Calculated properties

According to r2SCAN+rVV10, AlHMe2 adsorbed on Si0.5Ge0.5(100)-(2×1), with one H on each dimer atom (coverage 0.82 per nm², intact) (remark: one random arrangement of the alloy) has a deformation energy of the surface of 0.03 eV, a deformation energy of the adsorbate of 0.02 eV, an interaction energy of the strained adsorbate and surface in the distortion/interaction analysis of -0.76 eV and a nonlocal correlation contribution to the adsorption energy (dispersion) of -0.32 eV.
At the r2SCAN+rVV10 level, BiCl3 on unpassivated, bare Cu(111) (coverage 1.14 per nm², intact) (remark: at best metastable, as a reacted form is lower in r2SCAN+rVV10) shows a deformation energy of the surface of 0.05 eV, a deformation energy of the adsorbate of 0.38 eV, an interaction energy of the strained adsorbate and surface in the distortion/interaction analysis of -1.18 eV, a nonlocal correlation contribution to the adsorption energy (dispersion) of -0.55 eV, a ΔZPE_ads of -0.01 eV and a highest-frequency harmonic mode of the adsorbate of 235 cm⁻¹.
At the r2SCAN+rVV10 level, NO on α-cristobalite SiO2(101) with 2.4 trimethylsiloxy and 2.4 OH groups per nm² (coverage 0.61 per nm², intact) (remark: one of several forms of this termination; at best metastable, as a reacted form is lower in r2SCAN+rVV10) shows a deformation energy of the surface of 0.02 eV, a deformation energy of the adsorbate of 0.00 eV, an interaction energy of the strained adsorbate and surface in the distortion/interaction analysis of -0.28 eV, a nonlocal correlation contribution to the adsorption energy (dispersion) of -0.14 eV, a ΔZPE_ads of 0.02 eV and a highest-frequency harmonic mode of the adsorbate of 1961 cm⁻¹.
At the r2SCAN+rVV10 level, Si2Cl6 adsorbed on fluorinated wurtzite ZnO(10-10), with 11.9 F per nm² (coverage 0.75 per nm², intact) (remark: the surface is metastable, as it has a lower form; at best metastable, as a reacted form is lower in r2SCAN+rVV10) shows a deformation energy of the surface of 0.03 eV, a deformation energy of the adsorbate of 0.11 eV, an interaction energy of the strained adsorbate and surface in the distortion/interaction analysis of -0.87 eV and a nonlocal correlation contribution to the adsorption energy (dispersion) of -0.50 eV.
At the r2SCAN+rVV10 level, Mo(NtBu)2(NMe2)2 adsorbed on Si(100)-(2×1), with one OH and one H on each dimer, and every OH on the same side of the row (coverage 0.42 per nm², intact) (remark: at best metastable, as a reacted form is lower in r2SCAN+rVV10) shows a deformation energy of the surface of 0.29 eV, a deformation energy of the adsorbate of 0.16 eV, an interaction energy of the strained adsorbate and surface in the distortion/interaction analysis of -1.45 eV and a nonlocal correlation contribution to the adsorption energy (dispersion) of -0.60 eV.
At the r2SCAN+rVV10 level, F2 adsorbed on amorphous Al2O3 with 7.2 OH per nm² (coverage 0.90 per nm², intact) (remark: one small patch, and a learned potential made the glass; the surface is metastable, as it has a lower form; at best metastable, as a reacted form is lower in r2SCAN+rVV10) shows a deformation energy of the surface of 0.24 eV, a deformation energy of the adsorbate of 0.70 eV, an interaction energy of the strained adsorbate and surface in the distortion/interaction analysis of -1.56 eV, a nonlocal correlation contribution to the adsorption energy (dispersion) of -0.08 eV, a ΔZPE_ads of 0.03 eV and a highest-frequency harmonic mode of the adsorbate of 531 cm⁻¹.
According to r2SCAN+rVV10, BF3 on unpassivated, bare Ru(0001) (coverage 0.99 per nm², intact) has a deformation energy of the surface of 0.06 eV, a deformation energy of the adsorbate of 1.12 eV, an interaction energy of the strained adsorbate and surface in the distortion/interaction analysis of -1.54 eV, a nonlocal correlation contribution to the adsorption energy (dispersion) of -0.30 eV, a ΔZPE_ads of -0.02 eV and a highest-frequency harmonic mode of the adsorbate of 1136 cm⁻¹.
At the r2SCAN+rVV10 level, H2S adsorbed on hydroxylated monoclinic HfO2(-111), with 2.3 terminal OH, 2.3 bridging OH and 2.3 H2O per nm² (coverage 0.76 per nm², intact) (remark: at best metastable, as a reacted form is lower in r2SCAN+rVV10) shows a deformation energy of the surface of 0.12 eV, a deformation energy of the adsorbate of 0.00 eV, an interaction energy of the strained adsorbate and surface in the distortion/interaction analysis of -0.81 eV, a nonlocal correlation contribution to the adsorption energy (dispersion) of -0.20 eV, a ΔZPE_ads of 0.08 eV and a highest-frequency harmonic mode of the adsorbate of 2675 cm⁻¹.
At the r2SCAN+rVV10 level, MeSO3H adsorbed on β-Si3N4(0001) with 6.0 F and 6.0 NH per nm² (coverage 0.67 per nm², intact) shows a deformation energy of the surface of 0.08 eV, a deformation energy of the adsorbate of 0.04 eV, an interaction energy of the strained adsorbate and surface in the distortion/interaction analysis of -0.85 eV and a nonlocal correlation contribution to the adsorption energy (dispersion) of -0.27 eV.
At the r2SCAN+rVV10 level, atomic O on the H-terminated Ge(110) surface, with every outermost Ge atom capped by one H (coverage 0.74 per nm²) (remark: at best metastable, as a reacted form is lower in r2SCAN+rVV10; a bond of the surface opens) shows a deformation energy of the surface of 1.38 eV, an interaction energy of the strained adsorbate and surface in the distortion/interaction analysis of -6.23 eV, a nonlocal correlation contribution to the adsorption energy (dispersion) of -0.06 eV, a ΔZPE_ads of 0.08 eV and a highest-frequency harmonic mode of the adsorbate of 822 cm⁻¹.
At the r2SCAN+rVV10 level, acetylacetone (enol) adsorbed on bare AlN(10-10) (coverage 1.08 per nm², intact) (remark: at best metastable, as a reacted form is lower in r2SCAN+rVV10) shows a deformation energy of the surface of 1.13 eV, a deformation energy of the adsorbate of 4.45 eV, an interaction energy of the strained adsorbate and surface in the distortion/interaction analysis of -8.91 eV and a nonlocal correlation contribution to the adsorption energy (dispersion) of -0.51 eV.
According to r2SCAN+rVV10, N2 adsorbed on bare Ir(111) (coverage 0.98 per nm², intact) has a deformation energy of the surface of 0.18 eV, a deformation energy of the adsorbate of 0.02 eV, an interaction energy of the strained adsorbate and surface in the distortion/interaction analysis of -0.86 eV, a nonlocal correlation contribution to the adsorption energy (dispersion) of -0.16 eV, a ΔZPE_ads of 0.07 eV and a highest-frequency harmonic mode of the adsorbate of 2235 cm⁻¹.
According to r2SCAN+rVV10, SiH3(NEt2) adsorbed on TiN(111), with a full layer of NH in the places of the next N (coverage 1.08 per nm², intact) (remark: an idealized termination) has a deformation energy of the surface of 0.01 eV, a deformation energy of the adsorbate of 0.02 eV, an interaction energy of the strained adsorbate and surface in the distortion/interaction analysis of -0.61 eV and a nonlocal correlation contribution to the adsorption energy (dispersion) of -0.43 eV.
According to r2SCAN+rVV10, AlMe3 adsorbed on fluorinated anatase TiO2(001), with 4.7 terminal F per nm² (coverage 0.78 per nm², intact) (remark: the real surface's reconstruction is left out; at best metastable, as a reacted form is lower in r2SCAN+rVV10) has a deformation energy of the surface of 0.91 eV, a deformation energy of the adsorbate of 0.73 eV, an interaction energy of the strained adsorbate and surface in the distortion/interaction analysis of -3.12 eV and a nonlocal correlation contribution to the adsorption energy (dispersion) of -0.45 eV.
At the r2SCAN+rVV10 level, Co(CO)3(NO) on unpassivated, bare Rh(111) (coverage 1.01 per nm², intact) (remark: at best metastable, as a reacted form is lower in r2SCAN+rVV10) shows a deformation energy of the surface of 0.41 eV, a deformation energy of the adsorbate of 2.76 eV, an interaction energy of the strained adsorbate and surface in the distortion/interaction analysis of -6.83 eV and a nonlocal correlation contribution to the adsorption energy (dispersion) of -0.69 eV.
According to r2SCAN+rVV10, (benzene)(1,3-cyclohexadiene)ruthenium adsorbed on bare α-MoO3(010) (coverage 0.77 per nm², intact) (remark: the program warned about an electronic state; the gap nearly closes, so it's sensitive to the cell and method) has a deformation energy of the surface of 0.26 eV, a deformation energy of the adsorbate of 0.54 eV, an interaction energy of the strained adsorbate and surface in the distortion/interaction analysis of -2.14 eV and a nonlocal correlation contribution to the adsorption energy (dispersion) of -0.50 eV.